DFT results

short-circuited TiB$_2$/wz-Al$_{0.67}$Sc$_{0.33}$N/TiB$_2$ heterostructure (Ti-terminated electrodes, all layers (0001)-oriented), 8 cation planes thick, ordered alloy with zigzag chains of the rarer cation, AlB2-type TiB2 strained to fit the film, abrupt single-domain model, at the interface that the polarization points toward | r²SCAN+rVV10 (remark: not checked against measurements; the electrode is strained by up to 6.8%) | areal density of contacts between scandium in the film and titanium in the electrode: 25.3 per nm² | smallest interatomic separation between film-side Sc and electrode-side Ti: 2.88 Å | average Sc–Ti contact length (Sc in the film, Ti in the electrode): 3.76 Å | areal density of contacts between aluminum in the film and titanium in the electrode: 21.7 per nm² | smallest interatomic separation between film-side Al and electrode-side Ti: 3.03 Å | average Al–Ti contact length (Al in the film, Ti in the electrode): 3.05 Å
TiN/Al$_{0.67}$Sc$_{0.33}$N/TiN stack in short circuit ((0001)-oriented wurtzite film, Ti-terminated (111) electrodes), 8 cation planes thick, ordered alloy with zigzag chains of the rarer cation, rock-salt TiN strained to fit the film, abrupt single-domain model, with 1/3 N removed for each outermost cation at its top interface, polarized toward the top interface, at the interface that the polarization points away from | r²SCAN+rVV10 (remark: not checked against measurements; the electrode is strained by up to 5.6%) | areal density of contacts between scandium in the film and titanium in the electrode: 14.5 per nm² | smallest interatomic separation between film-side Sc and electrode-side Ti: 2.68 Å | average Sc–Ti contact length (Sc in the film, Ti in the electrode): 3.17 Å
short-circuited TiB$_2$/wz-Al$_{0.75}$Sc$_{0.25}$N/TiB$_2$ heterostructure (B-terminated electrodes, all layers (0001)-oriented), 8 cation planes thick, ordered alloy with zigzag chains of the rarer cation, AlB2-type TiB2 strained to fit the film, abrupt single-domain model, at the interface that the polarization points away from | r²SCAN+rVV10 (remark: not checked against measurements; the electrode is strained by up to 6.8%) | areal density of contacts between scandium in the film and titanium in the electrode: 2.8 per nm² | smallest interatomic separation between film-side Sc and electrode-side Ti: 3.46 Å | average Sc–Ti contact length (Sc in the film, Ti in the electrode): 3.46 Å
a shorted capacitor of wurtzite Ga0.67Sc0.33N (0001) between Ti-ended TiN(111) electrodes, 8 cation planes thick, ordered alloy with zigzag chains of the rarer cation, rock-salt TiN strained to fit the film, single domain, at the interface that the polarization points away from | r²SCAN+rVV10 (remark: not checked against measurements; an interface reacted) | areal density of contacts between scandium in the film and titanium in the electrode: 10.6 per nm² | smallest interatomic separation between film-side Sc and electrode-side Ti: 2.95 Å | average Sc–Ti contact length (Sc in the film, Ti in the electrode): 3.00 Å